Formula & Symmetry & System & Functional & Remark & Result & measured \\
\hline
zb-AlN:In with In on 50% of cation sites & - & cell and ions relaxed to zero stress, single Al24In24N48 SQS cell & DFT-PBEsol & not checked against measurements & cell length a 4.672 angstrom & - \\
RhAl & Pm-3m & - & RPBE & - & cell length a 3.019 angstrom & a = 2.981 Å (B2) \\
wurtzite Al0.83Sc0.17N doped with 12.5% Gd on the cation sites & - & cell and ions relaxed to zero stress, single Al34Sc8Gd6N48 SQS cell & DFT-PBEsol & not checked against measurements & cell length a 3.286 angstrom; unit-cell parameter c 5.059 angstrom & - \\
wurtzite-structure ZnO with an overall cation-site Mg fraction of 25% and the dopants placed only in every other basal plane & - & unstrained Zn36Mg12O48 supercell & r2SCAN+rVV10 & not checked against measurements & cell length a 3.237 angstrom; unit-cell parameter c 5.163 angstrom & - \\
perovskite SrTiO3:La,Ga (4 La_Sr + 4 Ga_Ti per 8 f.u.) & - & single SQS, zero stress, space group P1, pseudocubic axes with a ≤ b ≤ c & DFT (LDA) & not checked against measurements & a-axis length 3.837 angstrom; unit-cell dimension b 3.848 angstrom; c-axis length 3.868 angstrom; formula-unit volume 57.10 Å3; mean angle subtended at a shared anion by adjacent octahedral cations 164.0 degrees; max. cell-angle deviation from 90° 0.4 degrees & - \\
polar orthorhombic (Pca21) Hf0.5Zr0.5O2 with Y on 12.5% of the cation sites and compensating vacancies on 3.12% of the O sites & - & (001) film at -2% biaxial strain, one quasi-random Hf14Zr14Y4O62 cell & DFT (r2SCAN) & not checked against measurements & cell length a 5.167 angstrom; cell length b 4.988 angstrom; unit-cell parameter c 5.208 angstrom & - \\
wurtzite polymorph of AlN with As substituting for 4.17 of every 100 anions & - & unstrained Al48N46As2 supercell & r2SCAN+rVV10 & not checked against measurements & cell length a 3.140 angstrom; unit-cell parameter c 5.027 angstrom & - \\
layered hexagonal (held flat) GaN with Sc on 50% of the cation sites & - & clamped to the wurtzite phase's (0001) plane at -1% biaxial strain, one quasi-random Ga24Sc24N48 cell & r2SCAN+rVV10 & not checked against measurements & cell length a 3.349 angstrom; unit-cell parameter c 4.758 angstrom & - \\
TiO2:Al (rutile, 2 Al_Ti + 1 V_O in 16 f.u.) & - & lowest arrangement found, (001) film at +1% biaxial strain, space group Fmm2, the ideal rutile cell's axes a ≤ b & DFT (LDA) & not checked against measurements; the rutile cell can't hold a distortion that may lower it & a-axis length 4.582 angstrom; unit-cell dimension b 4.582 angstrom; c-axis length 2.894 angstrom; formula-unit volume 30.37 Å3; max. cell-angle deviation from 90° 1.1 degrees & - \\
rutile-based superlattice of TiO2 and SnO2 layered parallel to the (100) plane & - & alternating 2 and 2 cation planes, zero stress, space group Pc, ideal rutile axes & DFT-PBEsol & not checked against measurements & a-axis length 4.693 angstrom; unit-cell dimension b 4.685 angstrom; c-axis length 3.090 angstrom; formula-unit volume 33.97 Å3; max. cell-angle deviation from 90° 0.1 degrees & - \\
Zn/Zr co-substituted wurtzite GaN with cation-site fractions of 25% Zn and 25% Zr & - & cell and ions relaxed to zero stress, single Ga24Zn12Zr12N48 SQS cell & r2SCAN+rVV10 & not checked against measurements & cell length a 3.318 angstrom; unit-cell parameter c 5.197 angstrom & - \\
h-BN-like GaN with 4.17% Sc substitution on the cation sublattice, layers constrained to be planar & - & cell and ions relaxed to zero stress, single Ga46Sc2N48 SQS cell & DFT-PBEsol & - & cell length a 3.325 angstrom; unit-cell parameter c 4.696 angstrom & - \\